HgSnNP(11$\bar{2}$0) surface in P3m1, no. 156, thickness t = 3.9 Å
functional: GGA-PBEsol
remark: doubtful: it includes the strain energy of another functional's geometry
surface energy: 0.54 J m-2

ordered In$_{0.75}$Ga$_{0.25}$N(0 1 0) surface in Cm, no. 8, thickness t = 6.9 Å
functional: GGA-PBEsol
surface energy: 1.41 J m-2

In$_{2}$ScAlN$_{4}$(0 1 0) surface in Cm, no. 8, thickness t = 5.2 Å
functional: r2SCAN meta-GGA
remark: doubtful: it includes the strain energy of another functional's geometry
surface energy: 1.63 J m-2

TiTaAl$_{4}$(0 1 0) surface in Amm2, no. 38, thickness t = 3.9 Å
functional: r²SCAN+SOC
remark: doubtful: it includes the strain energy of another functional's geometry
surface energy: 1.98 J m-2

Sc$_{5}$AlN$_{6}$(1 0 0) surface in C2/m, no. 12, thickness t = 6.7 Å
functional: PET-MAD-S 1.6+D3(BJ) (machine-learned potential)
surface energy: 1.67 J m-2

CaMgH$_{4}$(1 0 0) surface in P2$_{1}$/m, no. 11, thickness t = 5.8 Å
functional: SCAN
remark: doubtful: it includes the strain energy of another functional's geometry
surface energy: 0.83 J m-2

Zn$_{4}$SSe$_{2}$Te(11$\bar{2}$0) surface in P3m1, no. 156, thickness t = 4.0 Å
functional: MACE-MPA-0 (machine-learned potential)
surface energy: 0.18 J m-2

α-quartz SiO2 in P3221, (0001) surface, 9.2 Å film
functional: MACE-MPA-0 (machine-learned potential)
surface energy: 2.20 J m-2
expt.: SiO2 (quartz, P3121): mean surface energy 0.78 J/m² (powder)

hexagonal Gd$_{2}$O$_{3}$(0001) surface, thickness t = 5.8 Å
functional: r²SCAN+rVV10
remark: doubtful: it includes the strain energy of another functional's geometry
surface energy: 1.08 J m-2

Ti$_{6}$GaAl$_{5}$(0 0 1) surface in C2/m, no. 12, thickness t = 5.9 Å
functional: GGA-PBEsol
surface energy: 1.90 J m-2

rock-salt AgCl in Fm-3m, (001) surface, 13.6 Å film
functional: DFT-LDA
remark: doubtful: it includes the strain energy of another functional's geometry
surface energy: 0.34 J m-2

AlVC2 in R3m, (11-20) surface, 8.1 Å film
functional: GGA-PBEsol
surface energy: 2.18 J m-2

AlInO3 in R3c, (11-20) surface, 5.2 Å film
functional: MACE-MPA-0 (machine-learned potential)
surface energy: 1.12 J m-2

beta-WB in Cmcm, (001) surface, 9.3 Å film
functional: r2SCAN meta-GGA
remark: doubtful: it includes the strain energy of another functional's geometry
surface energy: 3.57 J m-2

ScNbSiGe(0 1 0) surface in Pmc2$_{1}$, no. 26, thickness t = 5.2 Å
functional: MACE-MPA-0 (machine-learned potential)
surface energy: 1.73 J m-2

rock-salt CaTe(1 1 0) surface in Fm$\bar{3}$m, no. 225, thickness t = 20.0 Å
functional: r2SCAN meta-GGA
remark: doubtful: it includes the strain energy of another functional's geometry
surface energy: 0.69 J m-2

Bi$_{2}$O$_{2}$S(1 0 0) surface in I4/mmm, no. 139, thickness t = 7.6 Å
functional: SCAN
remark: doubtful: it includes the strain energy of another functional's geometry
surface energy: 0.54 J m-2

Ga$_{2}$Al$_{2}$SbAs$_{3}$(11$\bar{2}$0) surface in R3m, no. 160, thickness t = 8.3 Å
functional: DFT-LDA
remark: doubtful: it includes the strain energy of another functional's geometry
surface energy: 0.75 J m-2

WAs(10$\bar{1}$0) surface in P6$_{3}$mc, no. 186, thickness t = 5.2 Å
functional: GGA-PBE
surface energy: 0.55 J m-2

InGaAsSb(11$\bar{2}$0) surface in P3m1, no. 156, thickness t = 6.4 Å
functional: GGA-PBEsol
surface energy: 0.50 J m-2

PdAu$_{2}$(0 0 1) surface in Cmcm, no. 63, thickness t = 6.2 Å
functional: DFT-LDA
remark: doubtful: it includes the strain energy of another functional's geometry
surface energy: 1.89 J m-2

orthorhombic LaTaO$_{4}$(0 1 0) surface, thickness t = 22.5 Å
functional: vdW-DF-C09
remark: doubtful: it includes the strain energy of another functional's geometry
surface energy: 1.03 J m-2

alpha-KHF$_{2}$(1 0 0) surface in I4/mcm, no. 140, thickness t = 13.7 Å
functional: DFT-LDA
surface energy: 0.36 J m-2

NbVO5 in Cm, (010) surface, 3.7 Å film
functional: GGA-PBE
remark: doubtful: it includes the strain energy of another functional's geometry
surface energy: 0.41 J m-2

TiAu$_{2}$(0 0 1) surface in I4/mmm, no. 139, thickness t = 16.9 Å
functional: r2SCAN meta-GGA
remark: doubtful: it includes the strain energy of another functional's geometry
surface energy: 1.74 J m-2

CdHgSSe(11$\bar{2}$0) surface in R3m, no. 160, thickness t = 4.3 Å
functional: GGA-PBE
surface energy: 0.16 J m-2

Sc$_{2}$GaN$_{3}$(0 0 1) surface in I4/mmm, no. 139, thickness t = 13.2 Å
functional: DFT-LDA
remark: doubtful: it includes the strain energy of another functional's geometry
surface energy: 1.25 J m-2

Ga3AlAs4 in P3m1, (11-20) surface, 10.0 Å film
functional: PET-OMAD-S (machine-learned potential)
surface energy: 0.62 J m-2

CeAl$_{3}$(1 1 1) surface in Pm$\bar{3}$m, no. 221, thickness t = 9.9 Å
functional: r2SCAN meta-GGA
surface energy: 1.20 J m-2

LaSO(1 1 0) surface in Cmce, no. 64, thickness t = 10.7 Å
functional: GGA-PBEsol
surface energy: 0.97 J m-2

AuIn(1 1 0) surface in P4/mmm, no. 123, thickness t = 10.4 Å
functional: WC
remark: doubtful: it includes the strain energy of another functional's geometry
surface energy: 0.45 J m-2

ordered Ga$_{0.5}$Al$_{0.5}$N(11$\bar{2}$0) surface in R3m, no. 160, thickness t = 6.3 Å
functional: DFT-LDA
remark: doubtful: it includes the strain energy of another functional's geometry
surface energy: 2.39 J m-2